Compound & Space group & Method & Volume, as a learned potential alone relaxes it [Å³ per atom] & Formation energy, as a learned potential alone relaxes it [eV per atom] & Energy above rivals, as a learned potential alone relaxes it [meV per atom] \\
\hline
N3 Nb1 Ti1 & Pmm2 & a learned potential, which relaxed it where DFT didn't & 9.83 & -0.950 & 299 \\
Ag3 F14 Ti2 & P-1 & the learned potential PET-MAD, at its own relaxed structure and not DFT's & 17.88 & -2.495 & 32 \\
I5 Pt1 Rh1 S1 & P1 & the learned potential PET-MAD, at its own relaxed structure and not DFT's & 32.67 & -0.227 & 99 \\
Cl1 Fe1 La1 Na1 O3 & P4/nmm & the learned potential PET-OMATPES, at its own relaxed structure and not DFT's & 14.85 & -2.448 & 100 \\
As2 Ge2 Te10 W5 & P-6m2 & a learned potential, which relaxed it where DFT didn't & 24.80 & -0.091 & 36 \\
Au1 Ba2 & Fm-3m & the learned potential PET-MAD, at its own relaxed structure and not DFT's & 41.70 & -0.591 & 9 \\
As2 Sc1 Ti1 & R-3m & a learned potential, which relaxed it where DFT didn't & 18.52 & -1.202 & 54 \\
Nb2 Ni9 Si2 Ti6 & P-6m2 & the learned potential PET-OMATPES, at its own relaxed structure and not DFT's & 13.00 & -0.472 & 65 \\
C3 Na2 O7 & P2$_{1}$ & a learned potential, which relaxed it where DFT didn't & 13.46 & -1.675 & 44 \\
Ge2 Li1 Mn2 & P2$_{1}$/m & a learned potential, which relaxed it where DFT didn't & 15.02 & -0.116 & 108 \\
Bi2 Cr1 O6 & I-42m & the learned potential PET-OMATPES, at its own relaxed structure and not DFT's & 14.84 & -1.519 & 65 \\
Cl4 Li2 Mg1 & P-3m1 & a learned potential, which relaxed it where DFT didn't & 20.82 & -2.091 & 85 \\